initially clean, unterminated 4H-SiC(11-20) after adsorbing 18.6 nm⁻² of Cl (1.07 nm² cell) was studied in RPBE//r²SCAN+rVV10 (remark: a rebuilt layer, which a real surface needn't reach; r2SCAN+rVV10 missed its lab check on level shifts), where its ΔV_vac relative to the unmodified surface, referenced to the bulk-like potential in the slab interior equals -0.05 eV. Within HISS, O vacancy close to the Si(001)/HfSiO4 interface (2.9 Å into the amorphous HfSiO4 from interface 2, the lower (001) face of Si against HfSiO4, at a site bonded to 3 Hf, Fermi level at the VBM of Si, against O2 molecules) (remark: one site in one model; includes a wider rearrangement of the stack; not converged with the cell's size; a lower structure may be missing; not checked against measurements) is found to have an E^f (q = +2) of 3.84 eV.